Simulation summary

* MgAlGaSnAs4 in I-4, at 1 GPa: DFT (PBEsol) lowest optical phonon frequency at Γ (imaginary shown as negative) 63.37 1/cm
* CsCdP in P-6m2, No. 187: r2SCAN meta-GGA lowest optical phonon frequency at Γ (imaginary shown as negative) 60.49 1/cm, Tr(κL)/3 at room temperature 2.144 W m-1 K-1, phonon thermal conductivity κph in the plane normal to c at room temperature 2.684 W m-1 K-1, c-axis component of the lattice thermal conductivity tensor at room temperature 1.065 W m-1 K-1, lattice thermal conductivity (κxx + κyy + κzz)/3 at room temperature with one isotope per element 2.165 W m-1 K-1